A surface Hf atom (bonded to 6 O, and to Cl of the adsorbate; 1.3 Å below the adsorbate-free surface's top heavy atom) beside reacted HCl (split into Cl (on Hf) and H (on O)) on bare monoclinic HfO2(-111) (coverage 0.76 per nm²) was studied in r2SCAN+rVV10 (remark: other products may be lower), where its smallest bonded Hf–O distance equals 2.05 Å, its length of the longest hafnium–oxygen bond equals 2.22 Å and its r(Hf_surf–Cl_ads) equals 2.54 Å.